DFT results

Compound, System, Method, Shortest Mo–Mo bond [Å], Maximum bond distance r_max(Mo–Mo) [Å], Molybdenum–oxygen bond distance to the adsorbate [Å], Molybdenum–carbon bond distance to the adsorbate [Å]
clean (110) surface of molybdenum, "surface Mo atom (bonded to 10 Mo, and to O and C of the adsorbate; level with the adsorbate-free surface's top heavy atom; one of 2 alike) beside intact adsorbed Co(CO)3(NO), surface coverage 0.89 nm⁻²", r²SCAN+rVV10, 2.65, 3.19, 2.18, 2.25